* clean AlN(0001)-2×2 with Al adatoms, reaction H2(g) → H* + H* (dissociative adsorption; H goes to the Al rest atom and H to the Al adatom) at an adatom and the nearest rest atom (bare Al and bare Al), 1.00 nm² cell: r²SCAN+rVV10 H-Al distance at the transition state (a bond that the reaction forms, shorter of two) 1.71 Å, H-Al distance at the transition state (a bond that the reaction forms, longer of two) 2.10 Å, H-H distance at the transition state (a bond that the reaction breaks) 1.01 Å, lower limit on ν_i of the TS imaginary mode 470 cm-1